Task: estimate the r2SCAN+U result for MnVO<sub>5</sub>P [P-1, No. 2].
Answer: average volume per atom 11.5 Å3/atom